Calculations on β-HfMo2O8 in C2/c with HSE06, on the structure from r2SCANh, of the electrons alone, at long wavelengths yield an index of refraction calculated with HSE06 of 2.039 and an optical birefringence from the HSE06 hybrid functional of 0.053.
With HSE06, on the structure from r2SCANh, of the electrons alone, at long wavelengths, we obtain for Dy(OH)2Br in P21/m an index of refraction calculated with HSE06 of 1.868 and an optical birefringence from the HSE06 hybrid functional of 0.083.
With HSE06, on the structure from r2SCANh, of the electrons alone, at long wavelengths, we obtain for CdInAsS in R3m an index of refraction calculated with HSE06 of 2.808 and an optical birefringence from the HSE06 hybrid functional of 0.176.
Calculations on CuTaO₃ in R3̄c with HSE06, on the structure from r2SCANh, of the electrons alone, at long wavelengths yield an index of refraction calculated with HSE06 of 2.450 and an optical birefringence from the HSE06 hybrid functional of 0.020.
With HSE06, on the structure from r2SCAN, of the electrons alone, at long wavelengths, we obtain for cubic scandia in Ia3̄ an index of refraction calculated with HSE06 of 1.978 and an optical birefringence from the HSE06 hybrid functional of 0.000. Experiment gives it a refractive index of 1.994 (at 589 nm).
With HSE06, on the structure from r2SCAN+rVV10, of the electrons alone, at long wavelengths, we obtain for stannite CuZn₂InSe₄ an index of refraction calculated with HSE06 of 2.631 and an optical birefringence from the HSE06 hybrid functional of 0.021.
With HSE06, on the structure from r2SCAN, of the electrons alone, at long wavelengths, we obtain for wurtz-stannite Li₂CdGeO₄ an index of refraction calculated with HSE06 of 1.769 and an optical birefringence from the HSE06 hybrid functional of 0.068.
Calculations on HfV₂O₆ in Pbcn with HSE06, on the structure from r2SCAN+U, of the electrons alone, at long wavelengths yield an index of refraction calculated with HSE06 of 2.445 and an optical birefringence from the HSE06 hybrid functional of 0.214.
Calculations on Ca2YNbO6 in P21/c with HSE06, on the structure from r2SCANh, of the electrons alone, at long wavelengths yield an index of refraction calculated with HSE06 of 2.003 and an optical birefringence from the HSE06 hybrid functional of 0.024.
With HSE06, on the structure from r2SCANh, of the electrons alone, at long wavelengths, we obtain for PbTi3O7 in P21/m an index of refraction calculated with HSE06 of 2.318 and an optical birefringence from the HSE06 hybrid functional of 0.075.
Calculations on palmierite-type Ba₃Nb₂O₈ with HSE06, on the structure from r2SCAN, of the electrons alone, at long wavelengths yield an index of refraction calculated with HSE06 of 1.852 and an optical birefringence from the HSE06 hybrid functional of 0.031.
With HSE06, on the structure from r2SCANh, of the electrons alone, at long wavelengths, we obtain for GaAl₂Sb₃ in Cc an index of refraction calculated with HSE06 of 3.319 and an optical birefringence from the HSE06 hybrid functional of 0.004.
With HSE06, on the structure from r2SCANh, of the electrons alone, at long wavelengths, we obtain for CdGaSbS in R3m an index of refraction calculated with HSE06 of 2.925 and an optical birefringence from the HSE06 hybrid functional of 0.212.
Calculations on LN-type zinc metastannate with HSE06, on the structure from r2SCANh, of the electrons alone, at long wavelengths yield an index of refraction calculated with HSE06 of 2.006 and an optical birefringence from the HSE06 hybrid functional of 0.032.
Calculations on ZnBeSe₂ in I4̄2d with HSE06, on the structure from HSEsol, of the electrons alone, at long wavelengths yield an index of refraction calculated with HSE06 of 2.421 and an optical birefringence from the HSE06 hybrid functional of 0.027.
With HSE06, on the structure from r2SCANh, of the electrons alone, at long wavelengths, we obtain for Sc₃Ga₅O₁₂ in Ia3̄d an index of refraction calculated with HSE06 of 1.973 and an optical birefringence from the HSE06 hybrid functional of 0.000.
Calculations on copper(II) iodate in P2₁ with HSE06, on the structure from r2SCAN+U, of the electrons alone, at long wavelengths yield an index of refraction calculated with HSE06 of 1.974 and an optical birefringence from the HSE06 hybrid functional of 0.197. In the lab, it shows a refractive index of 1.88 (α, single crystal, at 589 nm, least principal value).
With HSE06, on the structure from r2SCANh, of the electrons alone, at long wavelengths, we obtain for antiperovskite Ca₃BiN in Pm3̄m an index of refraction calculated with HSE06 of 3.022 and an optical birefringence from the HSE06 hybrid functional of 0.000.
With HSE06, on the structure from r2SCAN+rVV10, of the electrons alone, at long wavelengths, we obtain for chalcopyrite MgSnAs₂ an index of refraction calculated with HSE06 of 3.038 and an optical birefringence from the HSE06 hybrid functional of 0.109.
Calculations on Li2ZrN2 in P-3m1 with HSE06, on the structure from r2SCAN, of the electrons alone, at long wavelengths yield an index of refraction calculated with HSE06 of 2.519 and an optical birefringence from the HSE06 hybrid functional of 0.472.
Calculations on hübnerite (manganese tungstate) with HSE06, on the structure from r2SCAN+U, of the electrons alone, at long wavelengths yield an index of refraction calculated with HSE06 of 2.171 and an optical birefringence from the HSE06 hybrid functional of 0.144. In experiments on MnWO4 (P2/c), the refractive index is 2.22 (huebnerite, at 589 nm) and the size of the birefringence is 0.13 (hübnerite, single crystal, at 589 nm).
Calculations on LiNb₂O₅ in Cmcm with HSE06, on the structure from r2SCANh, of the electrons alone, at long wavelengths yield an index of refraction calculated with HSE06 of 3.684 and an optical birefringence from the HSE06 hybrid functional of 2.935.
Calculations on Ruddlesden–Popper Sr₃Ti₂O₇ in I4/mmm with HSE06, on the structure from r2SCAN, of the electrons alone, at long wavelengths yield an index of refraction calculated with HSE06 of 2.123 and an optical birefringence from the HSE06 hybrid functional of 0.026.
With HSE06, on the structure from r2SCANh, of the electrons alone, at long wavelengths, we obtain for baddeleyite-type niobium oxynitride in P2₁/c an index of refraction calculated with HSE06 of 2.888 and an optical birefringence from the HSE06 hybrid functional of 0.282.
With HSE06, on the structure from r2SCANh, of the electrons alone, at long wavelengths, we obtain for SrCaLaBiO₆ in Pc an index of refraction calculated with HSE06 of 1.974 and an optical birefringence from the HSE06 hybrid functional of 0.032.
Calculations on calcite-type iron borate with HSE06, on the structure from r2SCAN+U, of the electrons alone, at long wavelengths yield an index of refraction calculated with HSE06 of 2.103 and an optical birefringence from the HSE06 hybrid functional of 0.069. Measurements on FeBO3 (R-3c) find a refractive index of 2.1 (calcite type, single crystal, at 525 nm).
Calculations on In₄AsP₃ in Amm2 with HSE06, on the structure from B3LYP, of the electrons alone, at long wavelengths yield an index of refraction calculated with HSE06 of 3.201 and an optical birefringence from the HSE06 hybrid functional of 0.007.
With HSE06, on the structure from r2SCANh, of the electrons alone, at long wavelengths, we obtain for jeppeite (K2Ti6O13) in C2/m an index of refraction calculated with HSE06 of 2.088 and an optical birefringence from the HSE06 hybrid functional of 0.222.
Calculations on CaLaCrTiO6 in Pc with HSE06, on the structure from r2SCAN+U, of the electrons alone, at long wavelengths yield an index of refraction calculated with HSE06 of 2.225 and an optical birefringence from the HSE06 hybrid functional of 0.009.
Calculations on MgSc₂O₄ in Fd3̄m with HSE06, on the structure from r2SCAN, of the electrons alone, at long wavelengths yield an index of refraction calculated with HSE06 of 1.867 and an optical birefringence from the HSE06 hybrid functional of 0.000.
Calculations on Ho2Mn2O7 in Fd-3m with HSE06, on the structure from r2SCAN+U, of the electrons alone, at long wavelengths yield an index of refraction calculated with HSE06 of 2.479 and an optical birefringence from the HSE06 hybrid functional of 0.000.
With HSE06, on the structure from r2SCAN, of the electrons alone, at long wavelengths, we obtain for Ca3VN3 in Cmcm an index of refraction calculated with HSE06 of 2.516 and an optical birefringence from the HSE06 hybrid functional of 0.619.